Calculated properties

1. La3Rh2Ag2Ge4 (Immm, No. 71), Pd on the Ag site (PdAg), 1 out of 6: r2SCAN substitution energy -1.23 eV
2. cubic Rb3Bi (Fm-3m): HSE06 lattice constant a 9.045 Å, density 4.178 g/cm³, mean distance to the nearest neighbour 3.916 Å, shortest distance between two atoms 3.916 Å [measured: a = 8.898 Å (Fe3Al type (D0_3)), density = 4.27 g/cm³ (cubic, X-ray density)]
3. SrZn2Sn2 (100) surface (P21/m, No. 11), 4.7 Å thick: r2SCAN density of states within about 0.2 eV of the Fermi level 0.425 states/eV per atom
4. TlCuF3 (100) surface (I4/mcm, No. 140), 11.9 Å thick: r2SCAN+rVV10+SOC density of states within about 0.2 eV of the Fermi level 0.257 states/eV per atom
5. Hf3Ta3Ir10 (P2/m, No. 10): SevenNet-0 (machine-learned potential) transverse speed of sound in a polycrystal 1.178 km/s, elastic Debye temperature 158.3 K
6. ZrFeRhGa (F-43m), (110) surface, 4.3 Å film: PBEsol surface energy 1.89 J/m²
7. Au2Ga2Sn (P63/mmc), (0001) surface, 19.1 Å film: r2SCAN surface energy 0.80 J/m²
8. CdSnS2 (P4/mmm, No. 123): SCAN density of states within about 0.4 eV of the Fermi level 0.138 states/eV per atom
9. A-site-ordered perovskite GdMn4Cu3O12, neutral antisite Cu on the Mn sublattice (CuMn), simulation box of 40 atoms: r2SCAN density of states within about 0.4 eV of the Fermi level 0.160 states/eV per atom, spin polarisation near the Fermi level 18.73 %, net spin moment of the cell 42.83 μB, largest spin moment on one atom 6.958 μB
10. CaPtPdIn (110) surface (F-43m, No. 216), 7.1 Å thick: PBEsol work function 3.49 eV
11. TiRh5Zn2 (I4/mmm), (100) surface, 3.9 Å film: PBEsol surface energy 2.42 J/m²
12. Ti6Rh7Al16 (Fm-3m, No. 225), neutral vacant Al site (VAl) (9-fold site), simulation box of 29 atoms: LDA density of states within about 0.4 eV of the Fermi level 0.666 states/eV per atom
13. Co2Ge3, (010)-cut slab, ≈10 Å thick, Ge → Al substitution at the outermost Ge sites: r2SCAN calculated band gap 0.00 eV
14. C15 NbCr2 (Fd-3m): HSE06 density of states within about 0.4 eV of the Fermi level 0.673 states/eV per atom
15. Ni9Ga2As (P4/mmm), neutral C interstitial, 48-atom cell: r2SCAN density of states within about 0.4 eV of the Fermi level 0.620 states/eV per atom, spin polarisation near the Fermi level -16.17 %, net spin moment of the cell 3.305 μB, largest spin moment on one atom 0.269 μB
16. Ru3Co (P-6m2, No. 187), neutral antisite Co on the Ru sublattice (CoRu) (next to 3 Co and 9 Ru), simulation box of 36 atoms: r2SCAN density of states within about 0.4 eV of the Fermi level 0.887 states/eV per atom, spin polarisation near the Fermi level -12.50 %, net spin moment of the cell 15.8 μB, largest spin moment on one atom 1.865 μB
17. Pd4Au3In2 (C2/m), (001) surface, 8.3 Å film: HSE06 (remark: doubtful: it includes the strain energy of another functional's geometry) surface energy 1.16 J/m²
18. CaScPt2Ga2 (P-3m1), Hf substituting for Sc, 1 in 6: PBEsol density of states within about 0.4 eV of the Fermi level 0.581 states/eV per atom
19. Hf4NiAl (P4/mcc), neutral Ni-on-Al antisite, 24-atom cell: r2SCAN mean outward shift of the defect site's first shell of neighbours -0.053 Å, largest shift of a host atom 0.059 Å
20. cubic perovskite CsSrF3, K on the Sr site (KSr), 1 out of 8: DD-r2SCANH calculated widest gap near the Fermi level 7.786 eV, net spin moment of the cell 1 μB, largest spin moment on one atom 0.157 μB
21. rock-salt AmP (110) surface, 11.9 Å thick: r2SCAN density of states within about 0.2 eV of the Fermi level 1.359 states/eV per atom, spin polarisation near the Fermi level 98.93 %, largest spin moment on one atom 6.439 μB
22. Fe4PdNi5 (Pmmm), (110) surface, 6.1 Å film: r2SCAN work function 4.88 eV
23. Fe11Si5 (Pm-3m, No. 221), Cu on the Si site (CuSi) (site 2 of 3), 1 out of 10: r2SCAN (remark: doubtful: the cells may be in different spin or electronic states, so their differences needn't come from the stated change) lattice constant a 5.615 Å, mean distance from the doped site to its 8 nearest neighbours 2.499 Å, change in volume per atom 4.332 %
24. AgBi2O3F (P21/m): optPBE-vdW (remark: doubtful: it includes the strain energy of another functional's geometry) formation energy -1.36 eV per atom